With r²SCAN, we obtain for LuMn3B2 in P6/mmm, no. 191 a rigidity modulus of 114 GPa and a Young's modulus (Y) of 273 GPa.
With r2SCAN+U, we obtain for Cu2Ta4O11 in C2/c a rigidity modulus of 61 GPa and a Young's modulus (Y) of 168 GPa.
With r²SCAN, we obtain for HfZrN2 in P4/mmm, no. 123 a rigidity modulus of 163 GPa and a Young's modulus (Y) of 409 GPa.
Calculations on Ra2PbTiO6 in P63/mmc with r²SCAN yield a rigidity modulus of 66 GPa and a Young's modulus (Y) of 168 GPa.